Calculated properties

[DFT (r2SCAN)] Pt₂Ru₃Y₈ (Cmmm): formation energy = -0.6 eV atom⁻¹
[DFT (r2SCAN)] BaCaF₈Hg₂ (I4̄m2): hole effective mass in the ab plane = 5.7 m_e, m_h* along c = 8.4 m_e
[r2SCAN+rVV10 shifted to the HSE06 gap] Sn(OH)Cl (C2/m): absorption threshold for vertical transitions at α = 1 μm⁻¹ = 3.31 eV, calculated onset energy in excess of the band gap E_g = 0.06 eV, absorption threshold for vertical transitions at α = 10 μm⁻¹ = 3.91 eV, α_direct at λ = 589 nm = 0.00 per μm, ideal solar conversion efficiency of a 0.5 micron thick PV cell without phonon-assisted absorption = 2.1 %
[DFT (r2SCAN)] CuHfMgZr (P4mm): unscreened plasma frequency = 3.51 eV, Fermi-surface rms average of v_F = 5.08 ×10⁵ m/s, electrical resistivity times electron MFP = 21.8 ×10⁻¹⁶ Ω m², lowest plasma frequency ω_p = 2.88 eV, plasma frequency along the direction where it is highest = 3.78 eV, ρλ product along the best axis = 19.0 ×10⁻¹⁶ Ω m²
[DFT (r2SCAN)] NpO₆Y₂ (Immm): N_v at 300 K = 6.2e+20 cm⁻³, E(VB) − E(VB−1) in the spin channel of the valence-band maximum = 0.92 eV, E_VBM − E_VBM(opposite spin) = 0.94 eV
[r2SCAN+rVV10] Ca₂MgTe₄Y (P2/m): unscreened free-carrier plasma energy ħω_p = 2.90 eV, minimum principal-axis bare plasma energy ħω_p,min = 2.42 eV, lowest plasmon excitation energy = 1.31 eV, transparency window width above the plasmon energy = 1.60 eV, total solar absorptance of an opaque surface = 73 %, T_vis of a 10 nm film = 85 %
[DFT (r2SCAN)] PRuS (P2₁): formation energy = -0.7 eV atom⁻¹
[r2SCAN+rVV10] ordered ScI₁.₅Cl₀.₅ (C2/m): total magnetic moment per atom = 0.0 μB per atom
[DFT (r2SCAN)] CuLa₂RhZn₄ (Amm2): Im ε_inter at ħω = 0.5 eV = 57, Im ε_inter at ħω = 0.75 eV = 38, Im ε_inter at ħω = 1 eV = 32, Im ε_inter at ħω = 1.25 eV = 29, Im ε_inter at ħω = 1.5 eV = 24, Im ε_inter at ħω = 2 eV = 21
[DFT (r2SCAN)] AuCHf₃ (Cmcm): Im ε_inter at ħω = 3 eV = 7.7, Im ε_inter at ħω = 5 eV = 7.2
[DFT (r2SCAN)] Au₄In₃Sb₃ (P3m1): unscreened plasma frequency = 4.49 eV, Fermi-surface rms average of v_F = 7.44 ×10⁵ m/s, electrical resistivity times electron MFP = 19.4 ×10⁻¹⁶ Ω m², lowest plasma frequency ω_p = 4.24 eV, plasma frequency along the direction where it is highest = 4.61 eV, ρλ product along the best axis = 18.1 ×10⁻¹⁶ Ω m²
[DFT (r2SCAN)] BaEuAg2S2F2 (P4mm): density of electronic states at ε_F = 0.24 per eV per atom